Calculated properties

MoN (P63/mmc, hexagonal), silver incorporated on the molybdenum sublattice (site 2 of 2), sublattice concentration 1/16
functional: MACE-MPA-0 (machine-learned potential)
ΔE_sub: 4.18 eV

Ti2RuSi2 (P4/mbm)
functional: DFT (PBEsol)
volume per atom: 14.3 Å³ per atom